Computed values

La₂AgSi₃ (space group No. 44) was studied in r²SCAN, where its mean atoms-in-molecules (AIM) basin volume for La equals 22.6 Å³, its mean atoms-in-molecules (AIM) basin volume for Ag equals 23.4 Å³ and its mean atoms-in-molecules (AIM) basin volume for Si equals 22.2 Å³.